Ni4Ta2O9 (space group P-3c1)
functional: r²SCAN+U
MFP above which phonons contribute half of κ$_L$ at 300 K from the Boltzmann transport equation with r²SCAN+U: 84.0 nm
4-phonon to total scattering rate ratio τ$_{4ph}$⁻¹/τ$_{tot}$⁻¹ for heat-carrying modes (phonon BTE, r2SCAN+U, 300 K): 4.4 %

TiGe2O6 (space group C2/c)
functional: r²SCAN+U
r2SCAN+U phonon thermal conductivity in the a direction at 300 K from Boltzmann transport theory: 2.46 W/m·K
lattice thermal conductivity along the b axis at 300 K (BTE, r2SCAN+U): 2.53 W/m·K
c-axis lattice thermal conductivity at 300 K from the Boltzmann transport equation with r2SCAN+U: 4.45 W/m·K
lattice thermal conductivity along the most conductive direction at 300 K (BTE, r2SCAN+U): 4.45 W/m·K
MFP above which phonons contribute half of κ$_L$ at 300 K from the Boltzmann transport equation with r²SCAN+U: 5.3 nm
orientation-averaged κ$_{ph}$ at 300 K with all elements monoisotopic (Boltzmann transport, r2SCAN with a Hubbard U correction): 3.10 W/m·K